DFT results

4H-silicon carbide, silicon-site gallium paired with silicon-site vanadium, 4H polytype, charge -1, spin 1/2, on the hexagonal site of Si and the quasi-cubic site of Si, about Cs symmetry, nucleus: V with 4 C at 1.92 to 1.98 Å, part of the defect and with the most spin / DD-PBE0 on HSE06 geometries (remark: not checked against measurements) / quadrupole coupling eQVzz/h of ⁵¹V -5.25 MHz
diamond cubic silicon, substitutional gold atom paired with a vanadium interstitial, charge +1, spin 1/2, about C2v symmetry, nucleus: V with 9 Si at 2.43 to 2.77 Å and 1 Au at 2.75 Å, part of the defect and with the most spin / r2SCAN on HSE06 geometries (remark: not checked against measurements; the ground state is unsure; may be spin-contaminated) / quadrupole coupling eQVzz/h of ⁵¹V 3.61 MHz
β-silicon nitride in No. 176, silicon-site vanadium, charge -2, spin 3/2, about Cs symmetry, nucleus: V with 4 N at 1.98 to 2.00 Å, part of the defect and with the most spin / DD-PBE0 on HSE06 geometries (remark: not checked against measurements) / quadrupole coupling eQVzz/h of ⁵¹V 8.47 MHz
rock salt magnesium oxide, magnesium-site vanadium, charge +2, spin 1/2, about D4h symmetry, nucleus: V with 6 O at 1.90 to 1.99 Å, part of the defect and with the most spin / r2SCAN on HSE06 geometries (remark: not checked against measurements) / quadrupole coupling eQVzz/h of ⁵¹V -5.55 MHz
alpha-Al2O3 in R-3c, vanadium (V, which isn't a vacancy) on Al's site, charge +1, spin 1/2, about C1 symmetry, nucleus: V with 6 O at 1.80 to 2.00 Å, part of the defect and with the most spin / DD-PBE0 on HSE06 geometries (remark: not checked against measurements) / quadrupole coupling eQVzz/h of ⁵¹V -9.33 MHz
zinc blende Si0.5Ge0.5 in No. 216, vanadium interstitial, an ordered alloy, charge 0, spin 1/2, about C3v symmetry, nucleus: V with 4 Si at 2.42 to 2.53 Å and 6 Ge at 2.78 to 2.85 Å, part of the defect and with the most spin / HSE06 (remark: not checked against measurements; the ground state is unsure) / quadrupole coupling eQVzz/h of ⁵¹V -1.46 MHz / field-gradient asymmetry η 0.00
sinoite (disilicon dinitride oxide), silicon-site vanadium, charge 0, spin 1/2, about C1 symmetry, nucleus: V with 1 O at 1.75 Å and 3 N at 1.84 to 1.85 Å, part of the defect and with the most spin / HSE06 (remark: not checked against measurements) / quadrupole coupling eQVzz/h of ⁵¹V -6.72 MHz / field-gradient asymmetry η 0.61